First-principles data

harmonic transition-state theory on optB88-vdW//rev-vdW-DF2 gives the reaction CHCHCCHCH* → CHCHCCHC* + H* on Ir(100) (remark: the same calculation in rev-vdW-DF2 missed its lab check on barriers) a log₁₀ of the forward rate constant k_f (s⁻¹) at 200 °C of 1.3, a log₁₀ of the forward rate constant k_f (s⁻¹) at 300 °C of 3.4, a log₁₀ of the forward rate constant k_f (s⁻¹) at 400 °C of 4.9 and a log10 of the reverse rate constant in s⁻¹ at 300 °C, per site at unit coverages of 6.3. r2SCAN gives Si replacing Zr complexed with Nb replacing Zr in baddeleyite (ZrO₂) (charge +1, C1 symmetry, local vibrational mode: the highest of 2, mainly a stretch of O-Si) (remark: its lab check passed, but had no case like this) a harmonic vibrational frequency shift on substituting ³⁰Si for the defect's ²⁸Si of -6.0 cm^-1 and a Δω_harm (¹⁶O → ¹⁸O at an O site 1.64 Å from the defect Si) of -37.1 cm^-1. r2SCAN predicts that Co migration by the vacancy mechanism in Mo3Al in Pm-3n (on Mo's site, paired with a vacancy of Mo) (remark: this method missed its lab check; an upper bound) has an extrinsic diffusion activation energy (fixed vacancy concentration) of 2.66 eV. ωB97M-V//ωB97X-D3(BJ) gives the gas-phase abstraction Sn(CH3)4 + OH → Sn(CH2)(CH3)3 + H2O (remark: this method missed its lab check on activation energies) a doublet TS enthalpy relative to isolated reactants (T = 298 K) of 0.2 kJ/mol. DD-r²SCAN predicts that a vacancy of C next to a vacancy of C in C in Fd-3m (net spin 1 μB at charge -1 and 0 μB at charge -2) (remark: the spin is unsure; may be a broken-symmetry spin state; such values missed their lab check) has a vertical optical emission energy, conduction band to defect, charge -1 before capture of 2.28 eV, a vertical photoionization energy for electron emission from charge state -2 of 2.47 eV, a vertical PL energy, valence band hole captured by the defect at q = -2 of 3.11 eV and a Franck-Condon photoionization energy for hole release from charge -1 of 3.30 eV. binary-encounter-Bethe (BEB) theory on G0W0 levels//ωB97X-D3(BJ) predicts that gaseous FeBr2 (name: iron dibromide) (remark: not checked against measurements) has a Maxwellian electron-impact ionization rate coefficient at T_e = 2 eV of 3.6e-16 m³/s, a Maxwellian electron-impact ionization rate coefficient at T_e = 3 eV of 3.1e-15 m³/s, a Maxwellian electron-impact ionization rate coefficient at T_e = 5 eV of 1.9e-14 m³/s and a Maxwellian electron-impact ionization rate coefficient at T_e = 10 eV of 9.3e-14 m³/s. detailed balance with unit sticking on RPBE//rev-vdW-DF2 gives Al(CH₃)I₂ adsorbate on D0₂₃-type ZrAl₃(110), Al termination (remark: the same calculation in rev-vdW-DF2 missed its lab check on binding energies; some starts fell apart, so it may be short-lived) a log₁₀ of the desorption rate coefficient in s⁻¹ at 200 °C of 7.8, a log₁₀ of the desorption rate coefficient in s⁻¹ at 300 °C of 9.5 and a log₁₀ of the desorption rate coefficient in s⁻¹ at 400 °C of 10.7. DD-r²SCAN predicts that Sb replacing La in hexagonal La₂O₃ in P3̄m1 (total magnetization (μB): 0 for q = 0, 1 for q = -1) (remark: one charge is never the lowest (negative U)) has a (0/1−) CTL above the VBM of 5.06 eV and a (0/1−) CTL below the CBM of 0.97 eV.